DFT results

With r²SCAN, we obtain for rhombohedral Cu3NiCr8Se16 in R3m a site moments (Ni) of -1.16 μB.

Calculations on rhombohedral Li4AgNp3Se8 in R-3m with r²SCAN yield a site moments (Ag) of -0.07 μB.

With r2SCAN+U+rVV10, we obtain for CsNiFe2Cl8 in C2/m a site moments (Ni) of -1.65 μB and a site moments (Fe) of 3.70 μB.

With r2SCAN+U, we obtain for monoclinic Rb3PuF6 in P2_1/c a site moments (Pu) of 4.37 μB.

Calculations on Li4Ba2InBi3 in P-4m2 with r2SCAN+rVV10 yield a site moments (Ba) of 0.03 μB and a site moments (In) of 0.13 μB.

Calculations on tetragonal V6MnNi in P4/mmm with r²SCAN yield a site moments (Mn) of 1.72 μB and a site moments (Ni) of -0.23 μB.

With r²SCAN, we obtain for tetragonal Y3Sc2Mg in P4/mmm a site moments (Sc) of 0.03 μB and a site moments (Mg) of -0.03 μB.

Calculations on Sr4Ti3TaO12 in Im-3m with r2SCAN+U yield a site moments (Ti) of 0.21 μB and a site moments (Ta) of 0.06 μB.

Calculations on ScTaRuIr in F-43m with r²SCAN yield a site moments (Sc) of -0.04 μB, a site moments (Ru) of 0.47 μB and a site moments (Ir) of 0.24 μB.

With r²SCAN, we obtain for MnCo4Al3 in Pmmm a site moments (Mn) of 3.23 μB.

With r2SCAN+U, we obtain for triclinic NiFe3V2(PO4)6 in P1 a site moments (Ni) of 1.69 μB.

With r2SCAN+rVV10, we obtain for orthorhombic CsRb2PuCl5 in Immm a site moments (Pu) of 5.28 μB.